Y3InO6 [No. 146] / HSE06+BSE / n(589 nm) with excitonic effects 2.038
ordered Al0.5Ga0.5N [No. 160] / r2SCAN meta-GGA (remark: without LO-TO splitting) / ω_max(Γ) 801 cm⁻¹
Ta3WMo2 [No. 123] / DFT (PBEsol) / volume per atom 16.4 Å3/atom
ordered SnS1.75Te0.25 [No. 6] / r2SCAN+D3(BJ) / frequency of the lowest Γ-point optical mode (negative values denote imaginary frequencies) 24.75 cm⁻¹
NaRa2O6Br [No. 225], -1.5% biaxial strain in (001), no Poisson relaxation / HSE06 hybrid DFT / frequency of the lowest Γ-point optical mode (negative values denote imaginary frequencies) 94.29 cm⁻¹
MgCdZnSe3 [Cm] / SevenNet-l3i5 (machine-learned potential) / volume per atom 26.8 Å3/atom
Ti7In [No. 225] / DFT (PBEsol) / aggregate compressional wave velocity VP 5.739 km s⁻¹ / shear sound speed (polycrystalline) 2.934 km s⁻¹ / Debye temperature derived from elastic moduli 379.8 K
KRhF6 [R-3], at 15 GPa / PET-OMat-S (machine-learned potential) / volume per atom 11.3 Å3/atom